We ran HSE06 on r2SCAN geometries on an O atom (bonded to 3 Ga; 2.97 Å from the defect) at an O vacancy holding one H (charge -1; as H on metal; the missing O was bonded to 1 In, 1 Ga and 1 Zn; nearest metals Zn at 1.8 Å, In at 2.4 Å, Ga at 2.8 Å, In at 2.9 Å and Zn at 3.0 Å) in a-InGaZnO4 at a low density of 5.53 g/cm³ (remark: such values missed their lab check; a learned potential made the glass; metals trap two of the electrons, and in HSE06 such forms are almost never as stable as charge +1; includes a lasting rearrangement of the glass) and found that its NQCC C_Q for ¹⁷O is -4.63 MHz.